Computed values

| crystal | functional | Zr-I distance in the transition state (breaking bond) [Å] | I-Si distance in the transition state (forming bond) [Å] | magnitude of the transition state's imaginary frequency (rigid slab) [cm-1] | net Bader charge on the adsorbate in the transition state [e] | zero-point correction to the forward barrier [eV] |
|---|---|---|---|---|---|---|
| reaction ZrI4* + Si* → ZrI3* + SiI* on Si-terminated ZrSi2(021) (axes c < a < b) | rev-vdW-DF2 | 2.96 | 3.79 | 10 | -0.28 | -0.01 |